compound	symmetry	case	theory	mean isomer shift against Ru metal [mm/s]
V-Fe-Ru compound V₄FeRu₃	#47	99Ru Mössbauer spectrum	r2SCAN meta-GGA	0.14
niobium ruthenium zinc boride (Nb₅Ru₁₀ZnB₄)	#83	99Ru Mössbauer spectrum	r2SCAN meta-GGA	-0.15
Y3ScRu4	P4/mmm	99Ru Mössbauer spectrum	r2SCAN meta-GGA	-0.18
B₂Ru₅SiV₂	#127	99Ru Mössbauer spectrum	r2SCAN meta-GGA	-0.18
Ta-Fe-Ru compound Ta₅FeRu₄	#123	99Ru Mössbauer spectrum	r2SCAN meta-GGA	0.00
ruthenium gallium germanide (Ru₅GaGe₄)	#123	99Ru Mössbauer spectrum	r2SCAN meta-GGA	-0.63
Ta-V-Ru compound Ta₄VRu₅	#123	99Ru Mössbauer spectrum	r2SCAN meta-GGA	0.04
Zr-Ti-Ru compound ZrTi₅Ru₄	#123	99Ru Mössbauer spectrum	r2SCAN meta-GGA	0.03
Y-Ru compound Y₅Ru₃	#140	99Ru Mössbauer spectrum	r2SCAN meta-GGA	0.16
barium ytterbium ruthenium oxide (Ba₄YbRu₃O₁₂)	#8	99Ru Mössbauer spectrum	r2SCAN meta-GGA	-0.11
B₂Ru₅SiW₂	#127	99Ru Mössbauer spectrum	r2SCAN meta-GGA	-0.20
Ru-Rh-Ga compound Ru₅RhGa₆	#71	99Ru Mössbauer spectrum	r2SCAN meta-GGA	-0.60